First-principles data

1. TlZr2BI2 (P-3m1, trigonal): r2SCAN magnetization M 0.0 μB per atom
2. TbRu2Al2B (P4/mmm): r2SCAN (remark: 4f moments left out) magnetization M 0.0 μB per atom
3. SrPdP (P21/c, monoclinic): r2SCAN magnetization M 0.0 μB per atom
4. CaLaTa2N4 (P2/m, monoclinic): PBE magnetization M 0.0 μB per atom
5. Ba2Mo3RuP4 (P42/mcm, tetragonal): PBE magnetization M 0.0 μB per atom
6. strontium tetrafluoroberyllate (I41/amd, tetragonal): r2SCAN magnetization M 0.0 μB per atom
7. NiCu2Be3 (P-3m1, trigonal): r2SCAN magnetization M 0.0 μB per atom
8. Cu3AsS4 (Pmn21, orthorhombic): r2SCAN magnetization M 0.0 μB per atom